First-principles data

Formula, System, Functional, Remark, Result
Si on W's site in amorphous WN, mean over sites, PBEsol on r2SCAN geometries, not checked against measurements; a learned potential made the glass; only 1 site gave a value; sites were chosen for an easy hop of the host's atom, E_bind to an adjacent W vacancy (> 0 for attraction) -0.35 eV
W-site P in amorphous W64B20N16, mean over sites, RPBE on r2SCAN geometries, not checked against measurements; a learned potential made the glass; some hops don't start from their lowest state; some hops differ from the host atom's; only 2 sites gave a value; sites were chosen for an easy hop of the host's atom, "E_bind to an adjacent W vacancy (> 0 for attraction) 0.03 eV; difference in vacancy-mediated diffusion activation energy from W self-diffusion, taken as barrier difference less vacancy binding energy -0.58 eV"
W-site La in amorphous W50Si20N30, mean over sites, RPBE on r2SCAN geometries, not checked against measurements; a learned potential made the glass; the glass settled further at some sites; some hops differ from the host atom's; sites were chosen for an easy hop of the host's atom, E_bind to an adjacent W vacancy (> 0 for attraction) 1.85 eV
Nb on W's site in amorphous Ta40W35Si25, mean over sites, RPBE on r2SCAN geometries, not checked against measurements; a learned potential made the glass; only 2 sites gave a value; sites were chosen for an easy hop of the host's atom, "E_bind to an adjacent W vacancy (> 0 for attraction) 0.00 eV; ΔE‡ for the hop into a neighboring W vacancy 1.11 eV; difference in vacancy-mediated diffusion activation energy from W self-diffusion, taken as barrier difference less vacancy binding energy -0.32 eV"